| formula | system | functional | centre-to-ligand In–H distance [angstrom] | distance between In and O [angstrom] | angle between the In–H and In–O bonds [deg] |
|---|---|---|---|---|---|
| gaseous InH(OEt)⁻ | singlet, anion of: ethoxohydridoindium | ωB97X-D3(BJ) | 1.909 | 2.123 | 93 |